formula & symmetry & system & theory & remark & result \\
\hline
Ba2AgPO6 & I4/m & - & DFT (PBEsol) & doubtful: the cell is unstable against strain in DFT & C11 224.8 GPa; C12 70.14 GPa; C13 93.37 GPa; C33 126.3 GPa; C44 -18.23 GPa \\
PdPt7In4 & P-1 & - & r2SCAN meta-GGA & - & DOS within ~0.4 eV of E_F 0.348 states/eV per atom; highest Γ-point phonon frequency of the simulation cell 186.4 cm⁻¹; mixing enthalpy with respect to C2/m Pd2In and C2/m Pt2In -11.65 meV/atom \\
PS & C2/c & at a pressure of 3 GPa & DD-RSH-CAM & - & computed smallest direct gap 2.807 eV \\
YGa3Al2 & P-3m1 & - & MACE-MPA-0 (machine-learned potential) & - & V/N 19.1 Å³/atom \\